First-principles data

compound & space group & system & method & remark & result \\
\hline
Bi1 Li3 (0001) surface & P63/mmc, No. 194 & 8.5 Å film & PBE & - & mean nearest-neighbour (NN) spacing 2.728 angstrom; z_max − z_min of the slab's atomic positions 6.652 angstrom; shortest nearest-neighbor distance 2.670 angstrom \\
PbCl2-type BaCl2 (010) surface & - & 9.3 Å film & PBEsol & - & mean nearest-neighbour (NN) spacing 3.013 angstrom; z_max − z_min of the slab's atomic positions 7.917 angstrom; shortest nearest-neighbor distance 2.956 angstrom \\
Mo1 Ta1 (100) surface & Cmmm, No. 65 & 9.6 Å film & PBEsol & - & mean nearest-neighbour (NN) spacing 2.668 angstrom; z_max − z_min of the slab's atomic positions 7.864 angstrom; shortest nearest-neighbor distance 2.612 angstrom \\
Be1 C4 S4 Si4 Zn3 & - & nanosheet & PBE & - & mean nearest-neighbour (NN) spacing 1.943 angstrom; thickness excluding van der Waals radii 3.224 angstrom; a 6.845 angstrom; Be–neighbour distance averaged over the 3 closest atoms 1.828 angstrom; Zn–neighbour distance averaged over the 3 closest atoms 2.047 angstrom \\
N2 Sn1 Zn1 (11-20) surface & R3m, No. 160 & 5.1 Å film & PBE & - & mean nearest-neighbour (NN) spacing 1.982 angstrom; z_max − z_min of the slab's atomic positions 3.534 angstrom; shortest nearest-neighbor distance 1.938 angstrom \\
NbSiAs & P4/nmm & (100) surface, 7.0 Å film & PBEsol & - & mean nearest-neighbour (NN) spacing 2.558 angstrom; z_max − z_min of the slab's atomic positions 5.209 angstrom; shortest nearest-neighbor distance 2.436 angstrom \\
Sc4AlGaN6 & C2/m & (010) surface, 4.6 Å film & r2SCAN & - & mean nearest-neighbour (NN) spacing 2.095 angstrom; z_max − z_min of the slab's atomic positions 2.893 angstrom; shortest nearest-neighbor distance 2.065 angstrom \\
rhombohedral CrBr3 & - & nanosheet, 3 layers & rev-vdW-DF2 & - & mean nearest-neighbour (NN) spacing 2.503 angstrom; thickness excluding van der Waals radii 15.07 angstrom; mean layer spacing 6.102 angstrom \\
MoGe2 & Pnma & (001) surface, 8.5 Å film & PBEsol & - & mean nearest-neighbour (NN) spacing 2.567 angstrom; z_max − z_min of the slab's atomic positions 6.926 angstrom; shortest nearest-neighbor distance 2.513 angstrom \\
As2 In2 Sr1 (11-20) surface & P63/mmc, No. 194 & 8.6 Å film & PBE & - & mean nearest-neighbour (NN) spacing 2.727 angstrom; z_max − z_min of the slab's atomic positions 6.671 angstrom; shortest nearest-neighbor distance 2.584 angstrom \\
Fe2 La1 Si2 (100) surface & I4/mmm, No. 139 & 8.1 Å film & PBE & doubtful & mean nearest-neighbour (NN) spacing 2.415 angstrom; z_max − z_min of the slab's atomic positions 6.253 angstrom; shortest nearest-neighbor distance 2.243 angstrom \\
In5 Sn1 (010) surface & C2/m, No. 12 & 3.4 Å film & PBEsol & - & mean nearest-neighbour (NN) spacing 3.005 angstrom; shortest nearest-neighbor distance 3.000 angstrom \\
L10 NiFe (101) surface & P4/mmm, No. 123 & 8.2 Å film & PBE & - & mean nearest-neighbour (NN) spacing 2.475 angstrom; z_max − z_min of the slab's atomic positions 6.142 angstrom; shortest nearest-neighbor distance 2.471 angstrom \\
Ca1 Mn1 Si1 (100) surface & P4/nmm, No. 129 & 9.7 Å film & PBEsol & - & mean nearest-neighbour (NN) spacing 2.509 angstrom; z_max − z_min of the slab's atomic positions 8.151 angstrom; shortest nearest-neighbor distance 2.265 angstrom \\
Pt1 S1 Se1 & P21/m, No. 11 & nanosheet, 1 layer & PBE+D3(BJ) & - & mean nearest-neighbour (NN) spacing 2.430 angstrom; thickness excluding van der Waals radii 2.666 angstrom; a 3.617 angstrom; lattice constant b 6.271 angstrom \\
Bi2 S3 & R-3m, No. 166 & nanosheet, 2 layers & r²SCAN+D3(BJ) & - & mean nearest-neighbour (NN) spacing 2.773 angstrom; thickness excluding van der Waals radii 15.98 angstrom; mean layer spacing 9.374 angstrom \\
CdZn2Se3 & P3m1 & (11-20) surface, 8.3 Å film & PBE & - & mean nearest-neighbour (NN) spacing 2.471 angstrom; z_max − z_min of the slab's atomic positions 7.057 angstrom; shortest nearest-neighbor distance 2.417 angstrom \\
ordered Sn0.5Ge0.5O2 (010) surface & P21/c, No. 14 & 9.3 Å film & PBEsol & - & mean nearest-neighbour (NN) spacing 1.900 angstrom; z_max − z_min of the slab's atomic positions 8.998 angstrom; shortest nearest-neighbor distance 1.826 angstrom \\
N3 Nb1 Ta2 (010) surface & Ima2, No. 46 & 13.4 Å film & LDA & - & mean nearest-neighbour (NN) spacing 2.032 angstrom; z_max − z_min of the slab's atomic positions 12.36 angstrom; shortest nearest-neighbor distance 1.962 angstrom \\
Hg3 Se2 Te2 Zn1 (010) surface & Cm, No. 8 & 8.7 Å film & PBEsol & - & mean nearest-neighbour (NN) spacing 2.564 angstrom; z_max − z_min of the slab's atomic positions 7.340 angstrom; shortest nearest-neighbor distance 2.392 angstrom \\
I6 Mn1 Ti1 & R3, No. 146 & nanosheet, 2 layers & rev-vdW-DF2 & - & mean nearest-neighbour (NN) spacing 2.766 angstrom; thickness excluding van der Waals radii 9.771 angstrom; mean layer spacing 6.557 angstrom \\
ordered Sc0.5In0.5N (010) surface & Pmmn, No. 59 & 6.9 Å film & r2SCAN & - & mean nearest-neighbour (NN) spacing 2.252 angstrom; z_max − z_min of the slab's atomic positions 4.623 angstrom; shortest nearest-neighbor distance 2.205 angstrom \\
ordered Ge0.5Si0.5O2 (100) surface & P-421m, No. 113 & 8.6 Å film & PBEsol & - & mean nearest-neighbour (NN) spacing 1.770 angstrom; z_max − z_min of the slab's atomic positions 8.383 angstrom; shortest nearest-neighbor distance 1.707 angstrom \\
Hf2 Se6 Zr1 & C2/m, No. 12 & nanosheet, 2 layers & PBE+D3(BJ) & - & mean nearest-neighbour (NN) spacing 2.672 angstrom; thickness excluding van der Waals radii 9.273 angstrom; mean layer spacing 6.089 angstrom \\
Cd3 S1 Se1 Te1 (11-20) surface & P3m1, No. 156 & 4.4 Å film & PBE & - & mean nearest-neighbour (NN) spacing 2.580 angstrom; z_max − z_min of the slab's atomic positions 3.139 angstrom; shortest nearest-neighbor distance 2.484 angstrom \\
TiTaCo2Si2 & Pmn21 & (100) surface, 3.6 Å film & PBEsol & - & mean nearest-neighbour (NN) spacing 2.306 angstrom; z_max − z_min of the slab's atomic positions 2.263 angstrom; shortest nearest-neighbor distance 2.215 angstrom \\
Au1 Bi1 Cu1 Sn1 (11-20) surface & P3m1, No. 156 & 8.9 Å film & PBE & - & mean nearest-neighbour (NN) spacing 2.698 angstrom; z_max − z_min of the slab's atomic positions 6.820 angstrom; shortest nearest-neighbor distance 2.656 angstrom \\
Ru2ZnGe & P4/mmm & (110) surface, 8.4 Å film & r2SCAN & - & mean nearest-neighbour (NN) spacing 2.545 angstrom; z_max − z_min of the slab's atomic positions 6.552 angstrom; shortest nearest-neighbor distance 2.497 angstrom \\
Mo1 S1 Se1 & P3m1, No. 156 & nanosheet, 1 layer & PBE+D3(BJ) & - & mean nearest-neighbour (NN) spacing 2.447 angstrom; thickness excluding van der Waals radii 3.245 angstrom; a 3.215 angstrom \\
ordered GaSe0.5S0.5 & R3m, No. 160 & nanosheet, 2 layers & PBE+D3(BJ) & - & mean nearest-neighbour (NN) spacing 2.409 angstrom; thickness excluding van der Waals radii 12.55 angstrom; mean layer spacing 7.832 angstrom \\
Al2 As5 Ga2 In1 (11-20) surface & R3m, No. 160 & 4.1 Å film & PBEsol & - & mean nearest-neighbour (NN) spacing 2.422 angstrom; z_max − z_min of the slab's atomic positions 2.891 angstrom; shortest nearest-neighbor distance 2.397 angstrom \\
SrBiO2Cl & Cmcm & (100) surface, 11.4 Å film & r2SCAN & - & mean nearest-neighbour (NN) spacing 2.366 angstrom; z_max − z_min of the slab's atomic positions 12.53 angstrom; shortest nearest-neighbor distance 2.059 angstrom \\